Computed values

| Formula | Symmetry | Case | Functional | Result |
|---|---|---|---|---|
| Au₂SrSnCl₆ | R3̄, rhombohedral | - | r2SCAN+D3(BJ) | E_f -1.19 eV/atom |
| ZrIrCuIn | F-43m | - | rev-vdW-DF2 | N(E) within ~0.2 eV of EF 0.710 states/eV per atom; average electron speed at the Fermi level 3.734 10⁵ m/s |
| Cu₂CdSnS₂Te₂ | Fmm2, orthorhombic | P = 2 GPa | HSE12s | calculated VBM–CBM gap 0.69 eV |
| HgZn₄Te₅ | R3m, rhombohedral | P = 2 GPa | PET-OMat-S (machine-learned potential) | lowest q = 0 optical phonon frequency ν_opt (minus sign if imaginary) 20.52 1/cm |
| WC | Fm-3m | on the lattice of TiC | DFT (LDA) | N(E) within ~0.2 eV of EF 0.485 states/eV per atom |
| MgY₂Ag | Fm3̄m, cubic | - | N12 | average volume per atom 25.0 Å³/atom |
| MnFe2Si | Fm-3m | -1.6% biaxial strain in the (110) plane | PBEsol+DMFT | maximum dynamically screened moment of a d shell in the paramagnetic state 2.609 μB; largest instantaneous d-shell moment m_inst 2.967 μB |
| HgZn₂S₃ | Imm2, orthorhombic | - | DFT-HSE06 | calculated direct gap Eg,dir 2.055 eV |